First-principles data

Within PET-OMAD-S (machine-learned potential), NbSb2 (C2/m) is found to have an enthalpy of formation of -0.3 eV/atom.

kotulskite (PdTe) (#194) was studied in DFT (PBE), where its enthalpy of formation equals -0.4 eV/atom. Measurements on it find a formation enthalpy of -9 kcal/mol (298 K).

The neutral point defect V_Te (next to 3 Nb) in hexagonal NbMoTe₄ (#187) (24-atom cell) was studied in rev-vdW-DF2, where its N(E) within ~0.4 eV of E_F equals 0.286 states/eV per atom.

A neutral Cu-on-In antisite in In2Cu (Fm-3m) (24-atom cell, Cu-rich) was studied in PBEsol+D3(BJ) (remark: doubtful: it includes the strain energy of another functional's geometry), where its formation enthalpy equals 1.2 eV.

triclinic CdZnAsPS₆ (#1) was studied in PBE+D3(BJ), where its theoretical density equals 3.769 g/cm³, its mean nearest-neighbour distance equals 2.211 Å, its unit-cell parameter a equals 6.120 Å, its lattice parameter b equals 6.121 Å, its lattice parameter c equals 6.769 Å and its mean nearest-neighbour (NN) distance of phosphorus for a coordination number of 4 equals 2.115 Å.

the (112̄0) trigonal AgInSn surface (#156) (8.4 Å film) was studied in DFT (PBEsol), where its surface energy equals 0.4 J/m2.

Within DFT (PBEsol), a neutral Te vacancy (next to 3 Cd and 1 Mg) in MgCdTe2 (R3m) (28-atom cell) is found to have a calculated widest DOS gap near the Fermi level E_F of 1.391 eV and a calculated HOMO-LUMO energy gap ΔE_HL of 1.391 eV.

Within vdW-DF-cx, VAlBi (P3112) is found to have an enthalpy of formation of 0.2 eV/atom.

Within PET-OMAD-S (machine-learned potential), the (100) orthorhombic Mo₂Re surface (#69) (4.7 Å film) is found to have a surface energy of 3.6 J/m2.

Within DFT (PBEsol), a neutral H interstitial in Al3SbAs2 (P3m1) (24-atom cell) is found to have a greatest distance moved by any host atom of 0.300 Å.

the (110) GaP surface (3.9 Å film) was studied in HSE06@PBE, where its calculated E_gap equals 2.6 eV. Measurements on bulk GaP (sphalerite, F-43m) find a band gap of 2.35 eV (298 K).

monoclinic Li₂VMoO₄ (#12) was studied in DFT (LDA) (remark: doubtful: it includes the strain energy of another functional's geometry), where its enthalpy of formation equals -2.5 eV/atom.